Relaxed structures from a DFT study of a free-standing 0.99 nm diameter [010] nanowire of PdSi (Pnma); 18 atoms per repeat

They can include metastable forms, forms that only their symmetry keeps from distorting, and reference structures, such as a clean host or a free molecule. Many lattices were held, and may come from another functional.

A wire (9 Pd and 9 Si atoms), relaxed in PBEsol:
18
Lattice="3.4497 0 0 0 20.9 0 0 -10.45 18.0999" pbc="T F F"
Si 0.862 2.712 5.37
Pd 2.587 4.494 5.711
Pd 2.587 1.602 6.453
Pd 2.587 7.278 6.655
Si 0.862 5.645 6.965
Si 2.587 3.492 7.937
Si 2.587 9.134 8.203
Pd 0.862 1.865 8.612
Pd 0.862 7.316 8.77
Pd 0.862 4.584 9.268
Pd 0.862 10.036 9.506
Si 2.587 6.344 10.138
Si 2.587 1.187 10.206
Si 0.862 2.782 11.02
Si 0.862 8.311 11.082
Pd 2.587 4.48 11.627
Pd 2.587 7.232 12.381
Si 0.862 5.557 13

A wire (9 Pd and 9 Si atoms), relaxed in r2SCAN:
18
Lattice="3.4497 0 0 0 20.9 0 0 -10.45 18.0999" pbc="T F F"
Si 0.862 2.688 5.292
Pd 2.587 4.496 5.688
Pd 2.587 1.609 6.415
Pd 2.587 7.303 6.634
Si 0.862 5.661 6.947
Si 2.587 3.467 7.915
Si 2.587 9.177 8.172
Pd 0.862 1.83 8.638
Pd 0.862 7.322 8.78
Pd 0.862 4.574 9.24
Pd 0.862 10.047 9.508
Si 2.587 6.357 10.165
Si 2.587 1.157 10.297
Si 0.862 2.772 11.001
Si 0.862 8.309 11.087
Pd 2.587 4.485 11.654
Pd 2.587 7.244 12.407
Si 0.862 5.553 13.06
